Computed values

r2SCAN+rVV10 predicts that the reaction Y-O + NH3 → Y-NH2 + H-O of one molecule with one Y-O bond in amorphous Y2Si2O7 (at one 2.26 Å bond picked for a low transition state and for a low product, with the attacked Y bonded to 8 O, and the leaving O to 1 Si and 2 Y at angles of 98° and 141° to the bond, before the molecule comes) (remark: a learned potential made the glass) has a Bader charge of the attacked Y of 2.32 e and a Bader charge of the leaving O of -1.56 e.